First-principles data

compound & system & theory & remark & Bader charge of the reacting Ru atom at the transition state [e] & Bader charge of the reacting C atom at the transition state [e] & Bader charge of the reacting H atom at the transition state [e] \\
\hline
bare Ru(0001) & reaction Hf(OtBu)4 → C16H35HfO4* + H* (by C-H scission; Hf(OtBu)4 = tetrakis(tert-butoxo)hafnium) at a full inhibitor layer of ethanol (bound by EtOH → C2H5O* + ½ H2; 5.7 per nm²), less one molecule per cell,, 1.57 nm² cell & r2SCAN+rVV10 & an unconfirmed saddle; the inhibitors move aside, over an unknown barrier & 0.11 & -0.17 & -0.06 \\